First-principles data

- LiSrP (space group Pnma): an optimally tuned hybrid (PBE-based, with a spin-orbit correction) computed difference between the minimum direct gap and the fundamental gap with the optimally tuned hybrid functional 0.00 eV
- rubidium azide (space group Cmcm, #63): an optimally tuned hybrid (PBE-based, with a spin-orbit correction) computed difference between the minimum direct gap and the fundamental gap with the optimally tuned hybrid functional 0.02 eV